First-principles data

We ran HSE on (V_O + H) near the interface of GaN(0001) with overlying Al2O3 (a-Al2O3/GaN(0001) Ga-face, interface 1, 2.7 Å into the a-Al2O3) (remark: one site in one model; shallow levels aren't counted; the passivant doesn't stay bonded at the defect; includes a wider rearrangement of the stack; its depth differs with its charge) and found that its equilibrium trap charge state with the Fermi level at Ev of GaN is 3 e and its q (EF at GaN CBM) is 1 e.
When a Si dangling bond (backed by three N) with added NH2 near the interface of Si3N4 on the polar faces of GaN (1.0 Å into the amorphous Si3N4 from interface 2, the N face, (000-1), of GaN against Si3N4) is calculated with HSE (remark: one site in one model; shallow levels aren't counted; a lower structure may be missing; the carrier is trapped on other atoms nearby), the equilibrium trap charge state with the Fermi level at Ev of GaN is 1 e and the q (EF at GaN CBM) is 0.00 e.